Calculated properties

ZrSi2 (space group Cmcm), Cu migration by the vacancy mechanism, on Zr's site, paired with a vacancy of Zr, axes c < a < b by RPBE on r2SCAN geometries (remark: not checked against measurements) → vacancy–solute binding energy, positive for attraction -0.08 eV
Ni$_{2}$Al$_{3}$ (space group P-3m1), vacancy-mediated Mn diffusion, occupying the Al lattice site, associated with a missing Al atom by optB86b-vdW on r2SCAN geometries (remark: not checked against measurements) → vacancy–solute binding energy, positive for attraction 0.04 eV
columbium carbide (space group Fm-3m), vacancy-mediated Os diffusion, occupying the Nb lattice site, associated with a missing Nb atom by r2SCAN (remark: not checked against measurements) → vacancy–solute binding energy, positive for attraction 0.31 eV
zirconium boride (space group P6/mmm), vacancy-mediated Zn diffusion, occupying the Zr lattice site, associated with a missing Zr atom by RPBE on r2SCAN geometries (remark: not checked against measurements; may not be converged with the cell's size) → vacancy–solute binding energy, positive for attraction -0.15 eV
Nb4N3 (space group I4/mmm), Zn migration by the vacancy mechanism, on Nb's site, paired with a vacancy of Nb by r2SCAN (remark: not checked against measurements) → vacancy–solute binding energy, positive for attraction 0.30 eV
tantalum disilicide (space group P6$_{2}$22), vacancy-mediated Ir diffusion, occupying the Ta lattice site, associated with a missing Ta atom by PBEsol on r2SCAN geometries (remark: not checked against measurements) → vacancy–solute binding energy, positive for attraction 0.37 eV
Ru2Al3 (space group I4/mmm), Bi migration by the vacancy mechanism, starting from Bi on Ru's site and a vacancy of Ru, whose lowest pair has Bi moved to Al's site by RPBE on r2SCAN geometries (remark: not checked against measurements; the host rearranges differently round the pair and the lone vacancy) → vacancy–solute binding energy, positive for attraction 0.67 eV
ScAl (space group Pm-3m), Li migration by the vacancy mechanism, on Al's site, paired with a vacancy of Al by PBEsol on r2SCAN geometries (remark: not checked against measurements) → vacancy–solute binding energy, positive for attraction -0.08 eV